Calculated properties

Formula, Symmetry, Case, measured, Functional, Remark, Result
ordered BaSi0.5Ge0.5, Amm2, -, -, r2SCAN meta-GGA, -, density 4.821 g/cm³; mean distance to the nearest neighbour 3.003 Å; lattice constant a 4.230 Å; lattice constant b 5.082 Å; lattice constant c 12.03 Å; mean distance from the Si site to its 2 nearest neighbours 2.574 Å
BaMgSe2, Cmcm, keeping the BaMgS2 lattice, -, GW (G0W0@PBEsol), -, calculated band gap 2.76 eV
ordered Rb0.5K0.5O, C2/c, -, -, DFT (PBEsol), -, mean electron mass 0.96 m_e
SbAlB2P4, Pm, on the lattice of GaAlB2P4, -, r2SCAN meta-GGA, -, mean distance to the nearest neighbour 2.083 Å; mean distance from the Sb site to its 4 nearest neighbours 2.549 Å
YGaO2S, P4mm, -, -, DFT (PBEsol), -, mean electron mass 0.25 m_e
Hf4RuAlC2, P-6m2, -, -, HSE12s, -, density of states within about 0.2 eV of the Fermi level 0.440 states/eV per atom
TaNbWCu3, Pm, -, -, PET-OMat-S (machine-learned potential), -, energy of formation 0.19 eV/atom
InGaAl4Te6, Cm, -, -, PET-OMAD-S+D3(BJ) (machine-learned potential), -, shear modulus (Hill average) 17.00 GPa; Young's modulus (Hill average) 42.82 GPa; highest zone-centre vibration of the computed cell 412.7 cm⁻¹; energy of mixing from GaAl2Te3 and InAl2Te3 in the C2/m structure 3.578 meV/atom; Poisson's ratio (Hill average) 0.259
SrPtO3, P6_3mc, -, -, LMBJ, -, calculated band gap 3.33 eV
ZrNbSn, I4/mmm, -, -, HSE06 hybrid DFT, without LO-TO splitting, top optical phonon 242 cm-1
YPd5Te, P4/mmm, -, -, r2SCAN meta-GGA, -, volume 18.3 Å³/atom
Rb2TiCl6, P-3m1, on the lattice of Cs2TiCl6, -, r2SCAN meta-GGA, without LO-TO splitting, top optical phonon 315 cm-1
TaW2Ga, P4/mmm, -, -, DFT (PBEsol), -, "resistivity times mean free path, ρλ (mean over directions) 10.66 10⁻¹⁶ Ω m²; resistivity times mean free path, ρλ (in the basal plane) 14.77 10⁻¹⁶ Ω m²; resistivity times mean free path, ρλ (along c) 6.847 10⁻¹⁶ Ω m²; Poisson's ratio (Hill average) 0.317; longitudinal speed of sound in a polycrystal 4.817 km/s; transverse speed of sound in a polycrystal 2.494 km/s"
BeMn3Se4, Cm, -, -, HSEsol, -, calculated band gap 3.08 eV
La2ScZrP4, P2/m, keeping the Y2ScZrP4 lattice, -, r2SCAN meta-GGA, -, density of states within about 0.2 eV of the Fermi level 0.217 states/eV per atom
Co3TlAl2, P4/mmm, -, -, DFT-LDA, -, volume 12.4 Å³/atom
Mg2Zn3STe4, R3m, under biaxial strain of +1.5% in the (11-20) plane, -, DFT (PBEsol), doubtful, static permittivity 10.2
rhombohedral BN, -, at 4.5 GPa, "BN (r-BN, R3m) at ambient pressure: a = 2.504, c = 10 Å (298 K, X-ray structural analysis); BN (rhombohedral, R3m) at ambient pressure: density 2.25 g/cm³", r²SCAN+rVV10, -, lattice constant a 2.493 Å; lattice constant c 8.997 Å; density 2.553 g/cm³; mean distance to the nearest neighbour 1.439 Å; shortest distance from N to its first shell of neighbours 1.439 Å; longest distance from N to its first shell of neighbours 1.439 Å
NiPdAgIn, Pmmm, -, -, optB88-vdW, doubtful, mean Fermi velocity 4.530 10⁵ m/s
Ti4RuAg, P4/mmm, -, -, r2SCAN meta-GGA, -, phonon-limited resistivity at 300 K 17.9 μΩ cm
PbHfSe3, P-1, -, -, PET-MAD-S 1.6 (machine-learned potential), -, energy of formation -1.09 eV/atom
SrZn3O4, Pm-3m, -, -, MACE-MPA-0 (machine-learned potential), -, longitudinal speed of sound in a polycrystal 6.268 km/s; transverse speed of sound in a polycrystal 3.442 km/s; elastic Debye temperature 494.8 K
Au4Al3, I4/mmm, -, -, DFT (PBEsol), -, bulk modulus 136 GPa
Si, Ia-3, +1.2% uniaxial strain along [111], -, DFT-LDA, -, "energy relative to the unstrained cell 1.235 meV/atom; uniaxial stress, positive in tension 1.861 GPa"